Calculated properties

Task: estimate the vdW-DF3-opt1 result for Mg3HgO4 (P-43m).
Answer: directionally averaged hole effective mass (harmonic mean) 1.221 m0, shear modulus (VRH average) 33.26 GPa, E_Hill 90.85 GPa, c11 135.3 GPa and c12 101.5 GPa

Q: What does PBEsol+SOC give for EuC2 (I4/mmm)?
A: The electronic density of states near the Fermi level (within about 0.2 eV) is 1.998 states/eV per atom, the maximum site-projected spin moment is 6.332 μ_B and the maximum absolute site-resolved orbital moment m_orb is 0.541 μ_B.

Q: What does r²SCAN-L give for CoIrMnGe (F-43m)?
A: The net spin moment is 1.25 μB/atom.

Q: What does HSE06 hybrid DFT give for In2Ir (I4/mcm)?
A: The c33 is 163.8 GPa, the c44 is 45.75 GPa, the ν (Hill average) is 0.258, the polycrystalline P-wave velocity is 3.518 km/s, the isotropic aggregate VS is 2.009 km/s and the Debye temperature (elastic) is 244.2 K.

Q: What does rev-vdW-DF2 give for MoN (P6_3/mmc) (+1% axial strain in the [0001] direction)?
A: The electronic density of states near the Fermi level (within about 0.2 eV) is 0.388 states/eV per atom, the strain energy is 1.909 meV/atom and the uniaxial stress (+ tensile, − compressive) is 6.413 GPa.

Q: What does GGA-PBEsol give for ordered Zr0.5Ti0.5B2 (Immm)?
A: The EPC constant λ is 0.108 and the conduction-electron mean free path at 300 K is 42.31 nm.

Task: estimate the GGA-PBEsol result for InZn3LaCa (P3m1) (at the lattice parameters of BaLaZn3In) (remark: without LO-TO splitting).
Answer: highest-frequency Γ mode without LO–TO splitting 163 cm-1

Q: What does TPSS give for YScCuIn (F-43m)?
A: The volume is 21.8 Å3/atom.

Task: estimate the r2SCAN meta-GGA result for Cs2GeCl5I (I4mm) (+1.5% biaxial strain in the (110) plane).
Answer: calculated Eg^dir 1.499 eV

Task: estimate the r²SCAN+D4 result for AlCd2AgS4 (I-42m).
Answer: volume 23.0 Å3/atom

Q: What does GGA-PBEsol give for SnZnAg2S4 (I-42m) (remark: doubtful: the gap is so narrow that the bands may be crossed or inverted)?
A: The calculated Eg^dir is 0.145 eV.

Task: estimate the optPBE-vdW result for ordered Mg0.25Cd0.75Se0.25Te0.75 (Amm2).
Answer: E_form -0.60 eV atom⁻¹